First-principles data

amorphous SiO$_{2}$ surface carrying 4.1 × 10¹⁴ OH/cm², those unreacted O-H bonds that were held in place (1 per cell) around the step O-H* + (O)2Hf(NEtMe)2* → (O)3Hf(NEtMe)* + HNEtMe (earlier: Hf(NEtMe)4 binds at O-H and loses NEtMe as HNEtMe, then the grafted group loses NEtMe as HNEtMe to another O-H), lateral cell size 1.5 nm² / finite-field PBEsol (remark: not checked against measurements; one small patch, and a learned potential made the glass; each bond is taken as a local mode) / total infrared stretching intensity before the reaction step, polarised perpendicular to the surface 0.0 km/mol
H-terminated Si(110) (apart from the reaction site), those unreacted Si-H bonds that were held in place (8 per cell) around the step Si2H6(g) → SiH3* + SiH3* (at two bonded surface atoms (bare Ge and bare Ge)), lateral cell size 1.3 nm² / finite-field PBEsol (remark: not checked against measurements; each bond is taken as a local mode) / total infrared stretching intensity before the reaction step, polarised perpendicular to the surface 57 km/mol